DFT results

Calculations on Pd₅Si (space group C2/m, no. 12) with DFT-PBEsol yield a formation enthalpy of -0.4 eV/atom.
With r²SCAN+rVV10, we obtain for C4H5BrClN3 (space group P-1) a conduction-band effective mass of 3.69 m0.
Calculations on MgCd3S3Se (space group Pmmm) with DFT-r2SCAN yield a theoretical band gap E_g of 0.4 eV.
Calculations on GaZn₂Pd₄Mg (space group Amm2, no. 38) with DFT-r2SCAN yield a formation enthalpy of -0.6 eV/atom.
With vdW-DF-cx, we obtain for Sn₆Cu₃Ag₂Pd (space group P3m1, no. 156) (+2% uniaxial strain along [0001]) a DOS near E_F (about ±0.4 eV) of 0.367 states/eV per atom.
With PET-MAD-S 1.6 (machine-learned potential), we obtain for SnLiRbF₆ (space group P312, no. 149) a G_H of 13.52 GPa, a polycrystalline Young's modulus (Hill) of 35.05 GPa, a c11 of 49.62 GPa, a c12 of 20.75 GPa, a c13 of 18.36 GPa and a c33 of 44.42 GPa.
With DFT-r2SCAN, we obtain for ordered PbTe₀.₅Se₀.₅ (space group P4/mmm, no. 123) (on the lattice of Ba2TeSe) an average nearest-neighbour interatomic distance of 3.569 Å and an average distance from the Pb site to its 8 nearest neighbors of 3.569 Å.
With DFT-PBEsol, we obtain for NiPdPt₂Co₂ (space group P4mm, no. 99) a DOS near E_F (about ±0.2 eV) of 1.099 states/eV per atom, a spin polarisation near the Fermi level of -59.92 % and a largest on-site spin moment of 1.890 μ_B.